First-principles data

| Compound | Method | Shortest distance across [Å] | Interface dipole [eV] |
|---|---|---|---|
| rhombohedral As(0001)/cubic ScN(100) stack | r2SCAN+rVV10 | 2.99 | 0.63 |
| Fm-3m TaN(100) on Pca21 ZrO2(100) | r2SCAN+rVV10 | 2.06 | -1.21 |
| Fm-3m NbN(100) on P4/nmm BaHfN2(001) | r2SCAN+rVV10 | 2.83 | 1.39 |
| tetragonal Sn(110)/cubic CrN(100) stack | r2SCAN+rVV10 | 2.79 | 0.51 |